Calculated properties

Crystal	Space group	System	Theory	Calculated E_gap [eV]	measured
Ga2Al2SnO8	C2/m	-	r2SCAN	3.73	-
monoclinic AlInGa4As6	Cm, monoclinic	+1.2% (001) biaxial strain	r2SCAN	0.83	-
InSbSe3	-	isolated sheet	PBE	0.73	-
NiCuAl2	P4/mmm	+0.5% biaxial strain in the (100) plane	PBEsol	0.00	-
zinc-blende LiBr	-	-	TPSS	5.34	LiBr (NaCl structure, Fm-3m): band gap = 7.95 eV
trigonal ordered Ga0.5In0.5P	P3m1, trigonal	-	GW (G₀W₀@LDA)	1.27	Ga0.5In0.5P (alloy, F-43m): band gap = 1.85 eV (direct)
tetragonal NaLaPb2O6	P4/mmm, tetragonal	-	optB88-vdW	0.00	-
trigonal NaAgCl2	P-3m1, trigonal	-2.25% (0001) biaxial strain	HSE06@PBE	3.13	-
Na2FeCdAs2	P-4m2	spins alternating (100) planes	PBEsol	0.00	-
cubic GeI4	P-43m, cubic	-	LDA	0.77	-
Li2PbWO6	P4/m	on the lattice of Li2GeWO6	HSE06	2.40	-
tetragonal TaIrCo2	P4/mmm, tetragonal	shear strain of +2.25% between the [110] and [001] directions	r2SCAN	0.00	-
hexagonal InBN2	P-6m2, hexagonal	-	PBE+D2	0.00	-
trigonal ordered InSe0.75S0.25	P3m1, trigonal	+1.5% (0001) biaxial strain	HSE06@PBE	0.80	-
triclinic Ta3WC4	P-1, triclinic	C2/m ordering, 42% unlike pairs	LDA	0.00	-
rhombohedral CsO3Br	R3m, rhombohedral	-	GW (G₀W₀@PBE)	6.43	-